DFT results

GGA-PBEsol predicts that CoAl (Pm-3m) (pure shear stress on the (123) plane in the [11-1] direction) has a τ_true at shear strain γ = 1.4% of 1.48 GPa, a τ_true at shear strain γ = 3.5% of 3.83 GPa, a τ_true at shear strain γ = 7% of 7.43 GPa, a τ_true at shear strain γ = 10.5% of 10.7 GPa, a τ_true at shear strain γ = 14% of 13.6 GPa and a τ_true at shear strain γ = 17.5% of 15.8 GPa.

PBEsol on HSE06 geometries predicts that a B substitutional on Ga complexed with a Fe substitutional on Ga in hexagonal GaN (charge -1, spin 2, about C1 symmetry, nucleus: Ga with 4 N at 1.92 to 1.96 Å, 3.18 Å from the atom with the most spin) has a ⁶⁹Ga quadrupole coupling constant of -7.62 MHz and a local spin population from Voronoi analysis of 0.009 electrons.

rev-vdW-DF2 gives the reaction Mo(CH3NCH2)* → Mo* + CH3NCH2* on Si-terminated Mo5Si3(110) (remark: this method puts whole depositions too far uphill) a ΔrE for separately adsorbed species of 0.02 eV.

TASK predicts that V_Ga + 2 H near the Al2O3/GaN(0001) interface (3.4 Å from the Al2O3/Ga-face GaN(0001) interface (interface 1), on the GaN side) (remark: one site in one model; one charge is only metastable; includes a wider rearrangement of the stack; the same calculation in HSE06 missed its lab check) has a (+4/+3) charge transition level above the VBM of GaN of -0.18 eV and a (+1/0) charge transition level above the VBM of GaN of -0.33 eV.

HSE06 on r2SCAN geometries predicts that Si3Ge (P-4m2) doped to a level of 3.8×10²⁰/cm³ by replacing 1.04% of its Si with P (ordered alloy, neutral dopant array, 4 Si nearest neighbours, unrelaxed cell (undoped r2SCAN lattice), site symmetry -42m, SOC off) (remark: not checked against measurements; another form is close in energy, and other methods may prefer it) has a v_doped/v_undoped (band velocity at the Fermi surface, supercell folding corrected) of 1.01, a spectral weight retained by the unfolded band at EF of 99 %, a P-projected weight of the band at EF of 0.9 % and a band weight on replaced host atom (undoped, at FS) of 0.3 %.

GGA-PBEsol gives the band of the bend of OH bonded to Si (3 modes per cell) at the reacting site after the step O-H* + Mo(NMe2)4 → O-Mo(NMe2)3* + HNMe2 on low-cristobalite SiO2(101) (single-silanol coverage: 4.9 nm⁻²) (in-plane cell area of 1.6 nm²) (remark: not checked against measurements; the product may have lower forms) an IR intensity per cell with the field normal to the surface of 38 km/mol.

HSE06 on r2SCAN geometries predicts that an O atom (bonded to 3 In; 2.70 Å from the defect) at an O vacancy (charge +2; the missing O was bonded to 4 In; nearest metals In at 2.3 Å, In at 2.5 Å, In at 2.5 Å, In at 3.1 Å and In at 3.6 Å) in a-In–Ga–Zn–O with cation ratio In:Ga:Zn = 10:1:1 (remark: such values missed their lab check; a learned potential made the glass) has a ¹⁷O QCC (C_Q) of 5.33 MHz.

DD-PBE0 on HSE06 geometries predicts that a Co substitutional on Ga in InGaZnO4 (P2/m) (Ga and Zn ordered in rows, charge -1, spin 3/2, about Cs symmetry, nucleus: In with 6 O at 2.15 to 2.22 Å, 3.6 Å from the atom with the most spin, mean of 2 alike) (remark: rough, as it's sensitive to the k-mesh; the isotropic part lacks core polarization) has an indium-115 isotropic HFC constant of 4.88 MHz and an axial hyperfine parameter b for indium-115 (with A∥ = a + 2b) of 0.47 MHz.

rev-vdW-DF2//r2SCAN+rVV10 predicts that the reaction Zr(tfac)4* → Zr vacancy + Zr(tfac)4(g) (tfac = trifluoroacetylacetonate) at a top Zr atom (originally bonded to 6 F) on (100)-oriented β-ZrF4 surface (surface area of 1.54 nm² per cell) (remark: not checked against measurements; a state may be metastable; crowded by its periodic images) has a desorption energy (E_des) of the etch product of 2.00 eV.

r2SCAN on r2SCAN+rVV10 geometries predicts that reacted SiH2(NHtBu)2 (split into C8H21N2Si (on O) and H (on Mo)) on O(2×1)/Mo(110) with threefold-hollow adsorption at θ_O = 0.5 (θ = 0.55 nm⁻²) (remark: other products may be lower) has a post-adsorption work function φ of 4.15 eV.

HSE06 ΔSCF on r2SCAN geometries predicts that an O atom (of a hydroxyl; neighbours In at 2.24 Å (which has 6 O), In at 2.40 Å (6 O), In at 2.47 Å (6 O); H at 0.977 Å; 0.98 Å from the defect) at interstitial H (charge +1; as a hydroxyl; nearest metals In at 2.4 Å, In at 2.6 Å, In at 2.6 Å, In at 2.8 Å and In at 2.9 Å) in In-Ga-O in the amorphous phase (In:Ga at. ratio 3:1) (remark: a learned potential made the glass; without the cell's charged background, about 0.2 eV higher per unit of positive charge) has a core-electron binding energy shift ΔCEBE of O 1s from the O mean in the defect-free film of 1.29 eV.

ωB97M-V//r2SCAN+rVV10 gives the ligand transfer F* + HCOOH → HCOO* + HF, which hands HCOO to a top Zr atom (originally bonded to 5 F and 3 O) on fluorinated monoclinic ZrO2(-111), with 18.0 F per nm² (1.33 nm² cell) (remark: r2SCAN+rVV10 missed its lab check on barriers; the starting site has a lower form; the surface is metastable, as it has a lower form) an activation barrier relative to the adsorbed state of 0.89 eV, a transition-state energy relative to the separated reactants of -0.35 eV and a reverse reaction barrier with the products still adsorbed of 0.03 eV.